HISS gives MgZnHg4Se4Te2 (space group Cm, monoclinic) (at 4 GPa) a calculated band gap of 1.20 eV.
SOGGA gives AgAlGeS4 (space group I-4, tetragonal) a calculated band gap of 2.11 eV.
rVV10 gives SrAuO2 (space group C2/m, monoclinic) a volume of 16.3 Å³/atom.
rVV10 gives Na2Bi2O2SSe (space group P4mm, tetragonal) an energy of formation of -1.05 eV/atom.